Al substituting for Rh at the asymmetric 52.2° grain boundary (3 -4 0)/(2 -11 10) (Σ75) in CsCl-type RhAl, lowest arrangement found, 1.5 antisite atoms per nm² | DFT-PBEsol (remark: not checked against measurements; a lower structure may exist) | average segregation energy per antisite atom relative to a substitutional site in bulk RhAl (negative if bound) -2.62 eV